Simulation summary

* Al2O3 on GaN(0001), N atom (bonded to 3 Ga at 1.84 to 1.87 Å; 2.0 Å from the defect's centre; 4.2 Å into the GaN from the interface at the Ga face (0001) of GaN) at a Ga vacancy (charge +2; spin moment 1 μB; 3.4 Å into the GaN from the interface at the Ga face (0001) of GaN) in a stack: PBEsol ΔSCF on HSE06 geometries (remark: atoms' shifts narrowly missed their lab check; one small model of the interface; the glass has partly ordered; includes a wider rearrangement of the stack; atoms move off their sites) final-state (screening) contribution to the N 1s binding energy shift relative to the same atom in the defect-free structure -0.15 eV